[r2SCAN meta-GGA] LaBiAl2O6 in R3: computed band gap = 3.68 eV
[rev-vdW-DF2] 1T-CrTe₂ in P3̄m1, no. 164, two-dimensional crystal, 4 ML: work function = 5.29 eV